First-principles data

Compound	Case	Method	Remark	Result
α-cristobalite SiO2(101) with 4.9 single silanols per nm²	reaction O-WF5* + H2O + H2O → O-WF4(OH)* + HF + H2O (co-reactant's ligand exchange; following O-H* + WF6 → O-WF5* + HF; the grafted W is bonded to one O of the surface), 1.63 nm² cell	ωB97M-V//r2SCAN+rVV10	r2SCAN+rVV10 missed its lab check on barriers	energy barrier measured from the adsorbed state 0.88 eV; apparent activation energy (TS relative to the separated reactants) -0.41 eV; E_b,rev referenced to the adsorbed products 0.78 eV; energetic span of the reaction path, desorption included (largest rise from any state to a later one) 1.36 eV
a-Si3N4 (F: 4.3 nm⁻², NH: 4.3 nm⁻²)	reaction N-H* + Ru(tmm)(CO)3 → N-Ru(CO)3(tmm·H)* (Ru(tmm)(CO)3 = tricarbonyl(trimethylenemethane)ruthenium), lateral cell area: 1.16 nm²	rev-vdW-DF2//r2SCAN+rVV10	r2SCAN+rVV10 missed its lab check on barriers; its edge-sharing tetrahedra may be unusually reactive; one patch of a glass that a learned potential made; the saddle may be that of another motion; the slab has a lower form	reaction barrier from the adsorbed state 1.41 eV; apparent barrier (transition state vs. separated reactants) 0.81 eV
clean Si(001)-2x1	reaction SiH3CH3(g) → SiH3* + CH3* (dissociative adsorption; the two halves go to the two atoms of one dimer) at whichever two nearby dimer atoms give the lowest path (bare Si and bare Si), 2.36 nm² slab cell	r2SCAN+rVV10	this method missed its lab check on barriers	energy barrier measured from the adsorbed state 1.29 eV; apparent activation energy (TS relative to the separated reactants) 0.68 eV; ΔE‡_rev 3.01 eV; energetic span of the reaction path (largest rise from any state to a later one) 1.29 eV
bare (100) face of TiN	reaction [C2H5O]* + MoOCl4 → Cl* + [C2H5O]MoOCl3 at a full inhibitor layer of ethanol (bound by EtOH → C2H5O* + ½ H2; 6.7 per nm²), lateral cell area: 1.78 nm²	rev-vdW-DF2//r2SCAN+rVV10	not checked against measurements; from a constrained structure, not a true saddle; the adsorbed precursor is ionized, so this holds only at about one per cell	reaction barrier from the adsorbed state 2.28 eV
Si0.5Ge0.5(100)-(2×1), with one H on each dimer atom	reaction Ge-H* + Si2H6 → Ge-SiH3* + SiH4, 1.22 nm² cell	HSE06-D3(BJ)//r2SCAN+rVV10	r2SCAN+rVV10 missed its lab check on barriers; one random arrangement of the alloy	reaction barrier from the adsorbed state 2.17 eV; apparent barrier (transition state vs. separated reactants) 1.62 eV
stepped 4H-SiC(000-1) surface with bilayer steps, H-terminated except at the reaction site	reaction C2H2(g) → C2H2* (addition to dangling bonds; one C atom bonds to each site) at an atom of a step's edge and a top atom bonded to it (bare Si and bare C), 2.62 nm² slab cell	ωB97M-V//r2SCAN+rVV10	r2SCAN+rVV10 missed its lab check on barriers	energy barrier measured from the adsorbed state 0.27 eV; apparent activation energy (TS relative to the separated reactants) -0.17 eV; ΔE‡_rev 2.64 eV; energetic span of the reaction path (largest rise from any state to a later one) 0.27 eV